Simulation summary

Formula  Space group  Functional  Remark  Result
tetragonal ScAu4  No. 87  MACE-MPA-0 (machine-learned potential)  -  minimum optical phonon frequency ω_min at the Γ point (imaginary modes negative) 60.58 cm⁻¹
tetragonal Ir2PdGa  No. 123  GGA-PBEsol  without LO-TO splitting  highest-frequency Γ mode without LO–TO splitting 237 cm⁻¹